Computed values

At the WC level, tetragonal VMo2 (I4/mmm, No. 139) shows an electronic DOS in a window of about ±0.4 eV centered on the Fermi energy of 0.592 states/eV per atom.
At the r2SCAN+D3(BJ)+SOC level, a neutral missing niobium atom (v_Nb) (site 3 of 3) in rhombohedral TiNb5C3 (R3, No. 146) (36-atom cell) shows an electronic DOS in a window of about ±0.4 eV centered on the Fermi energy of 0.589 states/eV per atom.
At the GGA-PBEsol level, an aluminum substitutional on nickel (Al_Ni) in rhombohedral ZrNi3S3 (R-3, No. 148) (1 in 12) shows an electronic DOS in a window of about ±0.4 eV centered on the Fermi energy of 0.612 states/eV per atom, a spin polarization P close to the Fermi level of -8.53 %, a net magnetic moment of the simulation cell (spin only) of 1.826 μB and a largest atomic spin magnetic moment of 0.286 μB.
According to TM, orthorhombic OsOBr2 (Immm, No. 71) has an electronic DOS in a window of about ±0.4 eV centered on the Fermi energy of 0.273 states/eV per atom.
At the r2SCAN meta-GGA level, a neutral C vacancy (next to 1 Mo and 3 Ti) in TiMo2SiC4 (P3m1) (32-atom cell) (remark: doubtful: the cell, or its vacuum, may be too small for this result) shows an electronic DOS in a window of about ±0.4 eV centered on the Fermi energy of 0.265 states/eV per atom.
According to r2SCAN+SOC, a neutral Zn-on-Al antisite (site 3 of 3) in Ca2PdZn3Al4 (P-4m2) (30-atom cell) (remark: doubtful) has an electronic DOS in a window of about ±0.4 eV centered on the Fermi energy of 0.438 states/eV per atom.
According to r2SCAN meta-GGA, a niobium substitutional on vanadium (Nb_V) in orthorhombic VPd2Cu (Fmmm, No. 69) (1 in 8) has an electronic DOS in a window of about ±0.4 eV centered on the Fermi energy of 0.641 states/eV per atom, a spin polarization P close to the Fermi level of 9.61 %, a net magnetic moment of the simulation cell (spin only) of 1.133 μB and a largest atomic spin magnetic moment of 1.972 μB.
At the optPBE-vdW level, hcp Ti shows an electronic DOS in a window of about ±0.4 eV centered on the Fermi energy of 1.365 states/eV per atom.